HSE06 run on CsSc3Ta2W2O16 in C2/c finished: magnetic moment = 0.00 μB/atom
r²SCAN run on cubic thorium pyrophosphate finished: magnetic moment = 0.00 μB/atom
r²SCAN run on Na6WN4 in P63mc finished: magnetic moment = 0.00 μB/atom
r²SCAN run on La2O2(O2) in C2/m finished: magnetic moment = 0.00 μB/atom
PBEsol run on Nd2YSbO7 in C2221 (remark: 4f moments left out) finished: magnetic moment = 0.00 μB/atom
HSE06+D3 run on PtMo17S36 in Amm2 finished: magnetic moment = 0.00 μB/atom
r2SCAN+rVV10 run on La3AsP2 in P-3m1 finished: magnetic moment = 0.00 μB/atom
r²SCAN run on Cs3Al11O18 in P-3m1 finished: magnetic moment = 0.00 μB/atom